{"formula": "Tl5BiO4", "sg": "C2/m", "xc": "optB86b-vdW", "mass density [g cm⁻³]": 10.16, "ΔE vs. competing phases [meV per atom]": 45}
{"formula": "Zr2Si", "sg": "I4/mcm", "xc": "r2SCAN+rVV10", "mass density [g cm⁻³]": 6.05, "ΔE vs. competing phases [meV per atom]": -48, "cohesive energy [eV atom⁻¹]": 6.44, "DOS at the Fermi level [per eV per atom]": 0.43, "experimental value": "density 5.99 g/cm³ (tetragonal, theoretical density)"}